Simulation summary

chlorine-terminated monoclinic HfO₂(1̄11) with 2.3 terminal and 6.9 bridging Cl atoms per square nanometre, intact adsorbed HCOOH, at a coverage of 0.76/nm² | r2SCAN on r2SCAN+rVV10 geometries | shift of the vacuum level by the adsorbate (relative to the adsorbate-free surface): -0.52 eV
bare GaN(10-10), reacted SiH4 (split into SiH3 (on N) and H (on Ga)), coverage 1.01 per nm² | r2SCAN on r2SCAN+rVV10 geometries (remark: other products may be lower) | shift of the vacuum level by the adsorbate (relative to the adsorbate-free surface): -0.11 eV